[HSEsol] BaRuO3 [P21/m]: calculated band gap = 1.48 eV